Computed values

Im-3m W(110) on Fm-3m HgF2(110)
functional: r2SCAN+rVV10 with HSE06 band edges
remark: this method failed a lab check: a barrier's change between two metals on one substrate
n-SBH: 0.05 eV
p-SBH: 2.44 eV

Re(0001) on top of ZrO2(001) (tetragonal zirconia structure)
functional: r2SCAN+rVV10 with HSE06 band edges
n-SBH: 1.39 eV